First-principles data

monoclinic hafnium(IV) oxide, Ir_Hf, M_tot = 1 μ_B at q = -2, M_tot = 0 μ_B at q = -3; HSE06 (remark: one charge is never the lowest (negative U)); total mass-weighted distortion ΔQ (-2/-3): 3.04 amu^½ Å; maximum ionic displacement between the -2 and -3 charge states: 0.15 Å